Computed values

Formula  Space group  Case  Theory  Result
monoclinic Si₁₅As₁₁  P2/m, No. 10  (0 0 1) facet  r²SCAN  surface energy γ 0.31 J m⁻²
LiCr(CO3)2  R-3  -  r2SCAN+U  formation energy per atom -1.94 eV/atom